PBEsol run on As2EuMg2 [P-3m1] finished: frequency of the lowest Γ-point optical mode (negative values denote imaginary frequencies) = 104.1 1/cm
r2SCAN+D3(BJ) run on HfZrSnS6 [R3] finished: frequency of the lowest Γ-point optical mode (negative values denote imaginary frequencies) = 47.64 1/cm
Stillinger-Weber (force field) run on ordered HgS0.8Te0.2 [R3m] finished: frequency of the lowest Γ-point optical mode (negative values denote imaginary frequencies) = 27.11 1/cm
PBEsol run on Ag2LaSi2Sr [P-3m1] finished: frequency of the lowest Γ-point optical mode (negative values denote imaginary frequencies) = 82.91 1/cm, basal-plane resistivity due to electron-phonon scattering at 300 K = 27.23 μΩ cm, c-axis electron-phonon resistivity at 300 K = 258.7 μΩ cm, dimensionless electron–phonon coupling λ_el-ph = 0.303, conduction-electron mean free path at 300 K = 7.140 nm
MACE-MPA-0 (machine-learned potential) run on BaNiSn2 [R-3m], on the lattice of BaPdSn2 finished: frequency of the lowest Γ-point optical mode (negative values denote imaginary frequencies) = 59.91 1/cm
rVV10 run on ordered WS1.25Se0.75 [P3m1], at 1 GPa finished: frequency of the lowest Γ-point optical mode (negative values denote imaginary frequencies) = 17.61 1/cm
MACE-MPA-0 (machine-learned potential) run on Ga2LaPd2Y [P-3m1] finished: frequency of the lowest Γ-point optical mode (negative values denote imaginary frequencies) = 60.51 1/cm
r2SCAN+D3(BJ) run on HfNbSe2Te2 [P-3m1], on the lattice of HfTiSe2Te2 finished: frequency of the lowest Γ-point optical mode (negative values denote imaginary frequencies) = 27.57 1/cm